Calculated properties

At the DFT (PBEsol) level, NbC₂ [P6/mmm, #191] shows a DOS within ~0.2 eV of E_F of 0.452 states/eV per atom and an average electron speed at the Fermi level of 8.140 10⁵ m/s.